First-principles data

1. Ga-Zn-O in the amorphous phase (Ga:Zn at. ratio 1:1), Ga atom (neighbours O at 1.83, 1.83, 1.86 and 1.86 Å; nearest metal Ga at 3.05 Å; 4.16 Å from the defect) at an O vacancy with one H 3.2 Å away (charge 0; as H on metal; the missing O was bonded to 2 Ga and 1 Zn; the metals nearest to the vacant site are Ga at 1.6 Å, Zn at 1.7 Å, Zn at 2.6 Å, Ga at 3.1 Å and Ga at 3.2 Å): HSE06 on r2SCAN geometries (remark: not checked against measurements; a learned potential made the glass; this method's Ga and In couplings were 30 to 70% too small in two measured radicals; the isotropic part lacks core polarization; this form is never the stable one in HSE06) ⁶⁹Ga Fermi-contact hyperfine constant 30.2 MHz, ⁶⁹Ga principal hyperfine coupling (smallest in magnitude) 28.3 MHz, ⁶⁹Ga hyperfine coupling Ayy (intermediate-magnitude principal value) 28.7 MHz, gallium-69 principal hyperfine parameter A of largest magnitude 33.7 MHz
2. amorphous InGaZnO4 of low density (5.24 g/cm³), metal with the most spin at an O vacancy holding one H (charge 0; with one electron trapped on metals): HSE06 on r2SCAN geometries (remark: not checked against measurements; a learned potential made the glass; this method's Ga and In couplings were 30 to 70% too small in two measured radicals; the isotropic part lacks core polarization; such forms are almost never the stable ones; some sites may ionize in a larger cell; some sites aren't minima in HSE06; some sites have a separate and much higher structure than the next lower charge's) mean signed A_iso of ⁶⁹Ga over 12 sites where that is Ga 1872 MHz, minimum isotropic ⁶⁹Ga HFC over 12 sites where that is Ga 911 MHz, maximum Fermi contact coupling A_iso of ⁶⁹Ga over the 12 sites where that is Ga 4183 MHz, 1σ dispersion of A_iso(⁶⁹Ga) among 12 sites where that is Ga 1043 MHz
3. In-Ga-O in the amorphous phase (In:Ga at. ratio 1:5), Ga atom (neighbours O at 1.86, 1.90, 1.91 and 1.97 Å; nearest metal Ga at 2.79 Å; 1.82 Å from the defect) at an O vacancy with one H 3.0 Å away (charge 0; as H on metal; the missing O was bonded to 3 Ga; the metals nearest to the vacant site are Ga at 1.6 Å, Ga at 1.8 Å, Ga at 2.2 Å, Ga at 3.5 Å and Ga at 3.5 Å): LAK on r2SCAN geometries (remark: not checked against measurements; a learned potential made the glass; the isotropic part lacks core polarization; this form is never the stable one in HSE06) ⁶⁹Ga Fermi-contact hyperfine constant 357 MHz, ⁶⁹Ga principal hyperfine coupling (smallest in magnitude) 331 MHz, ⁶⁹Ga hyperfine coupling Ayy (intermediate-magnitude principal value) 334 MHz, gallium-69 principal hyperfine parameter A of largest magnitude 405 MHz
4. Ga-Zn-O in the amorphous phase (Ga:Zn at. ratio 2:1), Ga atom (neighbours O at 1.83, 1.90, 2.00 and 2.00 Å; nearest metal Ga at 2.83 Å; 2.13 Å from the defect) at an O vacancy (charge +1; the missing O was bonded to 3 Ga; nearest metals Ga at 1.6 Å, Ga at 2.1 Å, Ga at 2.2 Å, Ga at 3.1 Å and Zn at 3.3 Å): LAK on r2SCAN geometries (remark: not checked against measurements; a learned potential made the glass; the isotropic part lacks core polarization; this form is never the stable one in HSE06) ⁶⁹Ga Fermi-contact hyperfine constant 234 MHz, ⁶⁹Ga principal hyperfine coupling (smallest in magnitude) 203 MHz, ⁶⁹Ga hyperfine coupling Ayy (intermediate-magnitude principal value) 204 MHz, gallium-69 principal hyperfine parameter A of largest magnitude 296 MHz
5. amorphous In-Ga-Zn oxide (In:Ga:Zn = 2:3:1), Ga atom (neighbours O at 1.88, 1.91 and 1.91 Å; nearest metal Zn at 2.66 Å; 3.56 Å from the defect) with the most spin in its sphere at an O vacancy holding one H (charge 0; as H on metal; the missing O was bonded to 1 In, 2 Ga and 1 Zn; nearest metals Ga at 1.8 Å, Ga at 2.2 Å, In at 2.4 Å, Zn at 2.9 Å and Ga at 3.6 Å): LAK on r2SCAN geometries (remark: not checked against measurements; a learned potential made the glass; it may ionize in a larger cell; the isotropic part lacks core polarization; this form is never the stable one in HSE06) ⁶⁹Ga Fermi-contact hyperfine constant 3082 MHz, ⁶⁹Ga principal hyperfine coupling (smallest in magnitude) 3025 MHz, ⁶⁹Ga hyperfine coupling Ayy (intermediate-magnitude principal value) 3026 MHz, gallium-69 principal hyperfine parameter A of largest magnitude 3196 MHz
6. Ga-Zn-O in the amorphous phase (Ga:Zn at. ratio 1:2), Ga atom (neighbours O at 1.89, 1.91, 1.95, 1.98 and 1.99 Å; nearest metal Zn at 2.76 Å; 4.26 Å from the defect) at an O vacancy holding one H (charge 0; as H on metal; the missing O was bonded to 1 Ga and 3 Zn; nearest metals Ga at 2.0 Å, Zn at 2.0 Å, Zn at 2.3 Å, Zn at 2.4 Å and Ga at 3.6 Å): LAK on r2SCAN geometries (remark: not checked against measurements; a learned potential made the glass; the isotropic part lacks core polarization; this form is never the stable one in HSE06) ⁶⁹Ga Fermi-contact hyperfine constant 34.2 MHz, ⁶⁹Ga principal hyperfine coupling (smallest in magnitude) 32.5 MHz, ⁶⁹Ga hyperfine coupling Ayy (intermediate-magnitude principal value) 32.8 MHz, gallium-69 principal hyperfine parameter A of largest magnitude 37.3 MHz
7. amorphous Ga-Zn oxide (Ga:Zn = 5:1), Ga atom (neighbours O at 1.85, 1.92, 1.92, 1.94 and 2.02 Å; nearest metal Ga at 2.88 Å; 4.95 Å from the defect) at an O vacancy with one H 2.3 Å away (charge 0; as H on metal; the missing O was bonded to 3 Ga; the metals nearest to the vacant site are Ga at 1.8 Å, Ga at 2.0 Å, Ga at 2.2 Å, Ga at 3.1 Å and Zn at 3.4 Å): LAK on r2SCAN geometries (remark: not checked against measurements; a learned potential made the glass; the isotropic part lacks core polarization; this form is never the stable one in HSE06) ⁶⁹Ga Fermi-contact hyperfine constant 60.2 MHz, ⁶⁹Ga principal hyperfine coupling (smallest in magnitude) 58.0 MHz, ⁶⁹Ga hyperfine coupling Ayy (intermediate-magnitude principal value) 58.2 MHz, gallium-69 principal hyperfine parameter A of largest magnitude 64.2 MHz
8. amorphous oxide with a metal composition of In:Ga:Zn = 1:3:6, metal with the most spin at an O vacancy holding one H (charge 0; with one electron trapped on metals): LAK on r2SCAN geometries (remark: not checked against measurements; a learned potential made the glass; the isotropic part lacks core polarization; such forms are almost never the stable ones; some sites may ionize in a larger cell) mean signed A_iso of ⁶⁹Ga over 16 sites where that is Ga 2007 MHz, minimum isotropic ⁶⁹Ga HFC over 16 sites where that is Ga 1037 MHz, maximum Fermi contact coupling A_iso of ⁶⁹Ga over the 16 sites where that is Ga 3956 MHz, 1σ dispersion of A_iso(⁶⁹Ga) among 16 sites where that is Ga 787 MHz, isotropic ⁶⁹Ga hyperfine coupling (mean over the 13 sites where it's bonded to 3 O) 2086 MHz, isotropic ⁶⁹Ga hyperfine coupling (mean over the 3 sites where it's bonded to 3 O and 1 H) 1663 MHz